DFT results

* clean Cu(111), reaction HfCl4 → HfCl3* + Cl* at a full inhibitor layer of isopropanol (bound by iPrOH → C3H7O* + ½ H2; 3.4 per nm²), less one molecule per cell,, 1.48 nm² supercell: r2SCAN+rVV10 (remark: not checked against measurements; a lower path may exist) apparent barrier (transition state vs. separated reactants) -0.82 eV, activation energy E_a referenced to the adsorbed state 0.27 eV, change in transition-state energy on inhibition, inhibited minus uninhibited, most favourable site on each surface 0.29 eV